Calculated properties

With r²SCAN, we obtain for ZnCdCu₄O₈ in F4̄3m (remark: without scattering by spins) a lattice thermal conductivity along the a axis at 300 K from the Boltzmann transport equation with r2SCAN of 11.50 W/m·K, a b-axis lattice thermal conductivity at 300 K from the Boltzmann transport equation with r2SCAN of 11.50 W/m·K, a lattice thermal conductivity along the c axis at 300 K (BTE, r2SCAN) of 11.50 W/m·K, an isotopically pure average lattice thermal conductivity at 300 K (r2SCAN, BTE) of 11.75 W/m·K and a phonon thermal conductivity κph in the direction where it is highest, from the Boltzmann equation with r2SCAN at 300 K of 11.50 W/m·K.